Computed values

Si-C scission of SiF₃-CH₂F by undissociated HF in water, modelling a low-k film before or after plasma exposure, 3 additional explicit water molecules, 1 M etchant, associative mechanism | PBE0-D3(BJ)/SMD//B3LYP-D4 (remark: this method missed its lab check) | Gibbs free energy of the reactant complex relative to the separated reactants at 25 °C 32.0 kJ mol⁻¹ | Gibbs energy of the first transition state relative to the separated reactants (Si-F forms, Si-O forms and H transfer, 25 °C) 72.0 kJ/mol | relative Gibbs energy of the intermediate adduct (25 °C, separated reactants taken as zero) 32.1 kJ mol⁻¹ | ΔG‡(TS2) with respect to the separated reactants for Si–C scission with H transfer at 25 °C 128.0 kJ mol⁻¹ | ΔG of the product complex vs. separated reactants (25 °C) -98.3 kJ mol⁻¹
hydrolytic cleavage of the cadmium–tellurium bond of the CdTe model compound Cd(OH)(H₂O)₂-TeH by H2O in an aqueous medium, +3 explicit H2O, pure H2O, hydrolysis | ωB97M-V/C-PCM//B3LYP-D4 (remark: this method missed its lab check; a structure keeps a stray imaginary mode; includes the metal's uptake of water; the metal may hold too few waters) | Gibbs free energy of the reactant complex relative to the separated reactants at 25 °C -20.4 kJ mol⁻¹ | ΔGTS relative to the free reactants for Cd–Te bond scission at 25 °C 48.4 kJ mol⁻¹ | ΔG of the product complex vs. separated reactants (25 °C) 42.5 kJ mol⁻¹
Zn-O bond cleavage in Zn(OH)(H₂O)₂-OSn(OH)₃ (a cluster model for In, Ga, Zn or Sn oxides such as IGZO or ITO) by aqueous HF, 1 M etchant, 3 more waters treated explicitly, bond from the metal to the incoming group forms first | LC-ωPBE-D3(BJ)/SMD//B3LYP-D4 (remark: this method missed its lab check; includes the metal's uptake of water; the metal may hold too few waters; forms with a further bridge, which can be much lower, were left out) | Gibbs free energy of the reactant complex relative to the separated reactants at 25 °C -109.3 kJ mol⁻¹ | ΔG_TS1 relative to the sum of the isolated reactants (Zn–F bond making, T = 25 °C) -97.4 kJ mol⁻¹ | Gibbs free energy of TS2 (Zn–O bond cleavage) relative to the separated reactants at 25 °C -71.2 kJ mol⁻¹ | ΔG of the product complex vs. separated reactants (25 °C) -93.3 kJ mol⁻¹
aqueous cleavage of the Si-O bond of Si(OH)2-O in the ring Si(OH)2O(SiH2O)3 (a cluster model of SiO2) by HO2⁻ (keeping its O-O bond), 3 additional explicit water molecules, 1 M etchant, associative mechanism | r2SCAN-D4/SMD//B3LYP-D4 (remark: this method missed its lab check) | Gibbs free energy of the reactant complex relative to the separated reactants at 25 °C -23.2 kJ mol⁻¹ | ΔG_TS1 relative to the sum of the isolated reactants (Si–O bond making, T = 25 °C) 19.9 kJ mol⁻¹ | relative Gibbs energy of the intermediate adduct (25 °C, separated reactants taken as zero) 0.8 kJ mol⁻¹ | Gibbs free energy of TS2 (Si–O bond cleavage) relative to the separated reactants at 25 °C 35.6 kJ mol⁻¹ | ΔG of the product complex vs. separated reactants (25 °C) -12.2 kJ mol⁻¹
wet-chemical Si-Ge bond oxidation in SiGe (Si(GeH₃)₃-GeH₃ cluster) by aqueous H₂O₂ containing NH₃, 3 more explicit waters, c(etchant) = 1 mol/L, etchant preassembled, oxidation in multiple steps | ωB97M-V/SMD//B3LYP-D4 (remark: this method missed its lab check) | Gibbs free energy of the reactant complex relative to the separated reactants at 25 °C 26.9 kJ mol⁻¹ | ΔG_TS1 relative to the sum of the isolated reactants (Si–O bond making, T = 25 °C) 65.1 kJ mol⁻¹ | relative Gibbs energy of the intermediate adduct (25 °C, separated reactants taken as zero) 59.0 kJ mol⁻¹ | Gibbs free energy of TS2 (Ge–O bond formation, Si–Ge and O–O bond cleavage) relative to the separated reactants at 25 °C 99.3 kJ mol⁻¹ | ΔG of the product complex vs. separated reactants (25 °C) -370.4 kJ mol⁻¹
the aqueous cleavage of the Ge-N bond of GeF3-NH2 (a cluster model of the oxidised surface of a nitride of Ge) by HCl, 3 further explicit waters, etchant at 1 mol/L, its parts already together, associative path | ωB97M-V/C-PCM//B3LYP-D4 (remark: this method missed its lab check) | Gibbs free energy of the reactant complex relative to the separated reactants at 25 °C 34.3 kJ mol⁻¹ | Gibbs energy change from the separated reactants to the first intermediate (adduct) at 25 °C -14.9 kJ mol⁻¹ | ΔG of the second intermediate vs. separated reactants (adduct, 25 °C) -49.0 kJ mol⁻¹ | ΔG(TS3, Ge–O formation) vs. separated reactants at 25 °C -49.1 kJ mol⁻¹ | Int3 adduct free energy vs. free reactants (25 °C) -95.8 kJ mol⁻¹ | TS4 free energy relative to the separate reactants at 25 °C (Ge-N breaks, 3 H transfers) -5.6 kJ mol⁻¹
aqueous cleavage of the In-O bond of In(OH)2(H2O)-OSn(OH)3 (a cluster model of an oxide of In, Ga, Zn or Sn, such as IGZO or ITO) by H2O2 (keeping its O-O bond), 1 M etchant, 3 more waters treated explicitly, bond from the metal to the incoming group forms first | PBE0-D3(BJ)/SMD//B3LYP-D4 (remark: this method missed its lab check; includes the metal's uptake of water; the metal may hold too few waters; forms with a further bridge, which can be much lower, were left out) | Gibbs free energy of the reactant complex relative to the separated reactants at 25 °C -80.7 kJ mol⁻¹ | intermediate free energy referenced to the free reactants (bond not yet broken, entering group other than water bonded to the metal, 25 °C) -71.5 kJ mol⁻¹ | Gibbs free energy of TS2 (In–O bond cleavage) relative to the separated reactants at 25 °C -28.0 kJ mol⁻¹ | ΔG of the product complex vs. separated reactants (25 °C) -46.6 kJ mol⁻¹
Zn-O bond cleavage in Zn(OH)(H₂O)₂-OIn(OH)₂(H₂O) (a cluster model for In, Ga, Zn or Sn oxides such as IGZO or ITO) by aqueous HF, 1 M etchant, 3 more waters treated explicitly, bond from the metal to the incoming group forms first | ωB97M-V/SMD//B3LYP-D4 (remark: this method missed its lab check; includes the metal's uptake of water; the metal may hold too few waters; forms with a further bridge, which can be much lower, were left out) | Gibbs free energy of the reactant complex relative to the separated reactants at 25 °C -41.1 kJ mol⁻¹ | ΔG_TS1 relative to the sum of the isolated reactants (Zn–F bond making, T = 25 °C) -21.2 kJ mol⁻¹ | intermediate free energy referenced to the free reactants (bond not yet broken, entering group other than water bonded to the metal, 25 °C) -44.8 kJ mol⁻¹ | Gibbs energy of the second transition state relative to the separated reactants, Zn–O forms and Zn–O breaks, 25 °C -8.5 kJ mol⁻¹ | ΔG of the product complex vs. separated reactants (25 °C) -28.4 kJ mol⁻¹
HBr attack on a GeH₂(OH)-SeGeH₃ cluster representing GeSe with Ge–Se bond rupture in aqueous medium, microsolvated by 3 additional H2O, c(preassociated etchant) = 1 mol/L, direct path without an adduct | ωB97M-V/SMD//B3LYP-D4 (remark: this method missed its lab check) | Gibbs free energy of the reactant complex relative to the separated reactants at 25 °C 10.8 kJ mol⁻¹ | ΔG of the product complex vs. separated reactants (25 °C) 40.0 kJ mol⁻¹
hydrolytic cleavage of the silicon–germanium bond of the SiGe model compound Si(OH)₂F-GeH₃ by H2O in an aqueous medium, in neat water with 3 additional explicit waters, associative route | LC-ωPBE-D3(BJ)/SMD//B3LYP-D4 (remark: this method missed its lab check) | Gibbs free energy of the reactant complex relative to the separated reactants at 25 °C 9.5 kJ mol⁻¹ | ΔG_TS1 vs. isolated reactants (Si–O bond making plus 2 H transfers, T = 25 °C) 60.1 kJ mol⁻¹ | Gibbs energy change from the separated reactants to the first intermediate (adduct) at 25 °C 51.3 kJ mol⁻¹ | Gibbs free energy of TS2 (Si–Ge bond cleavage) relative to the separated reactants at 25 °C 86.5 kJ mol⁻¹ | ΔG(IM2) relative to isolated reactants (bond cleaved, new group on central atom, T = 25 °C) 59.9 kJ mol⁻¹ | Gibbs energy ΔG of transition state 3 (hydrogen transfer step) with respect to infinitely separated reactants at 25 °C 63.4 kJ mol⁻¹
HF attack on a WO₂(OH)-OWO₂OH cluster representing WO₃ with W–O bond rupture in aqueous medium, microsolvated with 1 extra explicit H₂O, c(etchant) = 1 mol L⁻¹, new group adds to the metal first | ωB97M-V/C-PCM//B3LYP-D4 (remark: this method missed its lab check; includes the metal's uptake of water; the metal may hold too few waters; forms with a further bridge, which can be much lower, were left out) | Gibbs free energy of the reactant complex relative to the separated reactants at 25 °C 26.6 kJ mol⁻¹ | first transition-state free energy with respect to infinitely separated reactants (tungsten–fluorine bond formation and hydrogen transfer, 25 °C) 0.8 kJ mol⁻¹ | intermediate free energy referenced to the free reactants (bond not yet broken, entering group other than water bonded to the metal, 25 °C) -46.9 kJ mol⁻¹ | ΔG of the product complex vs. separated reactants (25 °C) -1.4 kJ mol⁻¹
Si–Si bond rupture in aqueous medium with OH⁻ as the etching species (silicon represented by the cluster Si(SiH₃)₂(OH)–SiH₃), no added explicit water, 1 mol L⁻¹ etchant, associative reaction path | ωB97M-V/C-PCM//B3LYP-D4 (remark: this method missed its lab check; with so few waters the separated reactants lie too high, so the etchant seems too reactive) | Gibbs free energy of the reactant complex relative to the separated reactants at 25 °C -76.4 kJ mol⁻¹ | first transition-state free energy with respect to infinitely separated reactants (silicon–oxygen bond formation and hydrogen transfer, 25 °C) -20.1 kJ mol⁻¹ | Gibbs energy change from the separated reactants to the first intermediate (adduct) at 25 °C -73.8 kJ mol⁻¹ | relative Gibbs energy of TS2 (Si-Si cleavage, 25 °C, separated reactants = 0) -63.2 kJ mol⁻¹ | ΔG(IM2) relative to isolated reactants (bond cleaved, new group on central atom, T = 25 °C) -84.8 kJ mol⁻¹ | Gibbs energy ΔG of transition state 3 (hydrogen transfer step) with respect to infinitely separated reactants at 25 °C -73.7 kJ mol⁻¹